Formula  Symmetry  Functional  Result  experimental value
LiPdF3  #161  HSE06  calculated band-gap energy 3.96 eV  -
In2ZrBr6  P4/mnc  HSE06  calculated band-gap energy 3.05 eV  -
FeCr2Se4  #12  r2SCAN+rVV10  maximum atomic magnetic moment μ_max 3.38 μB; μ_0M_s 0.00 T; magnetic energy difference ΔE = E_other − E_FM (lowest-energy other order) -32 meV per magnetic atom  ordered moment = 3.4 μB (monoclinic, for Fe, neutron diffraction)
Sr2AlSbO6  Fm-3m  DD-r2SCANH with spin-orbit coupling  calculated band-gap energy 5.65 eV  -